The neutral point defect Sb_Ca (site 1 of 2) in Ca4In4SbAs3 (#160) (24-atom cell, from the pure elements) was studied in RPBE (remark: doubtful: it includes the strain energy of another functional's geometry), where its E_f equals 2.46 eV. Experiment gives Ge (diamond cubic, Fd-3m) a vacancy formation energy of 2 eV (approximate, charged vacancies, quenching). Within GFN1-xTB (tight binding), the neutral point defect V_Ge in simple cubic Ge (#221) (32-atom cell, from the pure elements) is found to have an E_f of -0.07 eV. Within PBE, the neutral point defect V_Ga (site 2 of 5) in InGa5N6 (#156) (36-atom cell, from the pure elements) is found to have an E_f of 6.99 eV. Within MACE-MPA-0 (machine-learned potential), the neutral point defect Ru_i in Ru (#225) (27-atom cell, from the pure elements) is found to have an E_f of 6.78 eV. The neutral point defect V_O (site 4 of 4) in Zn3Ta2O8 (#15) (26-atom cell, from the pure elements) was studied in MACE-MPA-0 (machine-learned potential), where its E_f equals 5.50 eV. Within PET-OMat-S (machine-learned potential), the neutral point defect Ge_Si in Si4GeC3 (#215) (32-atom cell, from the pure elements) is found to have an E_f of 0.80 eV. A neutral Al vacancy in GaAlAsSb (P3m1) (under -2% of biaxial strain in the (0001) plane (on the ordered crystal's own axes), 36-atom cell, from the pure elements) was studied in PBEsol (remark: doubtful: it includes the strain energy of another functional's geometry), where its E_f equals 1.45 eV. The neutral point defect H_i in Hg3SeTe2 (#156) (24-atom cell, from the pure elements) was studied in PBEsol, where its E_f equals 0.79 eV. The neutral point defect V_N (site 6 of 6) in Sn2Ge3SiN8 (#8) (28-atom cell, from the pure elements) was studied in PBEsol, where its E_f equals 1.88 eV. Within SevenNet-l3i5+D3(BJ) (machine-learned potential), the neutral point defect V_Si in hexagonal WSi2 (27-atom cell, W-rich) is found to have an E_f of 0.52 eV. Within PET-OMat-S+D3(BJ) (machine-learned potential), the neutral point defect V_S in β-GaS (under +0.8% of biaxial strain in the (0001) plane, 32-atom cell, Ga-rich) is found to have an E_f of 1.68 eV. Within PBEsol, the neutral point defect V_Sn in a sheet of ZrSn2S6 (27-atom cell, from the pure elements) is found to have an E_f of 3.05 eV. The neutral point defect Au_i in Au2O (#224) (24-atom cell, Au-rich) was studied in MS2 (remark: doubtful: it includes the strain energy of another functional's geometry), where its E_f equals 0.42 eV. Within PET-OMat-S (machine-learned potential), the neutral point defect C_B in BC2N (#25) (32-atom cell, from the pure elements) is found to have an E_f of 1.81 eV. Within PBEsol, the neutral point defect Al_Ga in GaAlO3 (#148) (40-atom cell, from the pure elements) is found to have an E_f of -2.85 eV. Within PBEsol, the neutral point defect V_Pb in PbCdSeTe (#160) (under +3% of biaxial strain in the (0001) plane (on the ordered crystal's own axes), 28-atom cell, from the pure elements) is found to have an E_f of 1.73 eV. A neutral W-on-Ru antisite in WRu (P-6m2) (36-atom cell, Ru-rich) was studied in r2SCAN, where its E_f equals 0.92 eV. The neutral point defect V_Si (next to 4 Ge) in Si2CGe (#156) (32-atom cell, from the pure elements) was studied in PET-OMAD-S (machine-learned potential), where its E_f equals -1.42 eV. Within r2SCAN, the neutral point defect V_W (site 1 of 7) in TaW7N8 (#6) (32-atom cell, from the pure elements) is found to have an E_f of -2.68 eV. Within SevenNet-0+D3(BJ) (machine-learned potential), the neutral point defect V_P (next to 1 Al, 2 Ga and 1 In) in InGaAlP3 (#8) (under +1.6% of biaxial strain in the (100) plane (on the ordered crystal's own axes), 36-atom cell, from the pure elements) is found to have an E_f of 2.69 eV. The neutral point defect V_Ba (6-fold site) in Ba3TiMoO8 (#160) (26-atom cell, from the pure elements) was studied in revPBE (remark: doubtful: it includes the strain energy of another functional's geometry), where its E_f equals 8.66 eV. Within r2SCAN, the neutral point defect O_i in TiRhCu2Al8 (#89) (24-atom cell, from the pure elements) (remark: doubtful: it includes the strain energy of another functional's geometry) is found to have an E_f of -4.36 eV. A neutral Zn vacancy (site 2 of 2) in Zn5C2Te (P31m) (under -2% of biaxial strain in the (0001) plane (on the ordered crystal's own axes), 24-atom cell, from the pure elements) was studied in LDA, where its E_f equals 2.11 eV. Within rev-vdW-DF2, a neutral Te vacancy (next to 2 Mo and 1 W) in WMoTe4 (Pmma) (24-atom cell, from the pure elements) is found to have an E_f of 2.89 eV. The neutral point defect Se_Mo in TaMoS2Se2 (#187) (24-atom cell, from the pure elements) was studied in PET-MAD-S 1.6 (machine-learned potential) (remark: doubtful: it includes the strain energy of another functional's geometry), where its E_f equals 5.45 eV. The neutral point defect Cs_Rb in CsRbSnI6 (#216) (36-atom cell, from the pure elements) was studied in PBEsol, where its E_f equals -0.29 eV. The neutral point defect V_Cu in C15b Laves phase MgCu4Sn (24-atom cell, from the pure elements) was studied in LDA (remark: doubtful: it includes the strain energy of another functional's geometry), where its E_f equals 1.32 eV. Within r2SCAN, the neutral point defect V_Na in NaAlSi (#129) (24-atom cell, from the pure elements) is found to have an E_f of 1.20 eV. The neutral point defect V_Cu (site 1 of 2) in famatinite Cu3SbS4 (#121) (32-atom cell, from the pure elements) was studied in MACE-MPA-0 (machine-learned potential), where its E_f equals 0.68 eV. Within LDA, the neutral point defect V_N (site 2 of 2) in β-Ge3N4 (28-atom cell, Ge-rich) is found to have an E_f of 2.71 eV. A neutral P vacancy (site 3 of 5) in In3Ga4P5As2 (Cm) (28-atom cell, from the pure elements) was studied in PET-MAD-S 1.6 (machine-learned potential), where its E_f equals 2.56 eV. Within PBEsol, the neutral point defect V_Ge (site 5 of 9) in ordered Ge0.9Si0.1 (#160) (30-atom cell, Si-rich) (remark: doubtful) is found to have an E_f of 2.33 eV.